First-principles data

Ni0.125Mg0.875O (Fm-3m), random alloy by r2SCAN+U => mean separation between nearest-neighbor nickel and oxygen atoms 2.11 Å, mean separation between nearest-neighbor magnesium and oxygen atoms 2.10 Å
GdAl0.75Sc0.25O3 (Pnma), random alloy by r2SCAN => mean separation between nearest-neighbor aluminum and oxygen atoms 1.93 Å, mean separation between nearest-neighbor scandium and oxygen atoms 2.05 Å
SrGa0.4Al3.6O7 (C2/c), random alloy by r2SCAN => mean separation between nearest-neighbor gallium and oxygen atoms 1.84 Å, mean separation between nearest-neighbor aluminum and oxygen atoms 1.76 Å
YTi0.75Fe0.25O3 (Pnma), random alloy by r2SCAN+U => mean separation between nearest-neighbor titanium and oxygen atoms 2.03 Å, mean separation between nearest-neighbor iron and oxygen atoms 2.12 Å
Mn0.75Co0.25B (Pnma), random alloy by r2SCAN => mean separation between nearest-neighbor manganese and boron atoms 2.17 Å, mean separation between nearest-neighbor cobalt and boron atoms 2.16 Å
V0.75Ti0.25B2 (P6/mmm), random alloy by r2SCAN => mean separation between nearest-neighbor vanadium and boron atoms 2.31 Å, mean separation between nearest-neighbor titanium and boron atoms 2.32 Å